First-principles data

At the r²SCAN+U+rVV10 level, Mo2K3Br9 (P63/m, hexagonal) shows an average spin moment ms per Mo site including the moments it induces of 3 μB.
According to r²SCAN+U+rVV10, MgV2I6 (C2/m) has an average spin moment ms per V site including the moments it induces of 3 μB.